DFT results

gas-phase ion-pair formation e⁻ + Co(MeCp) → Co⁺ + MeCp⁻ + e⁻ | CCSD(T)//ωB97X-D3(BJ) (remark: not checked against measurements) | thermodynamic threshold energy at 0 K 9.07 eV
dissociative ionization of gaseous SiH(SH) by electron impact to give SiH + SH⁺ + 2 e⁻ | CCSD(T)//ωB97X-D3(BJ) (remark: not checked against measurements) | thermodynamic threshold energy at 0 K 14.12 eV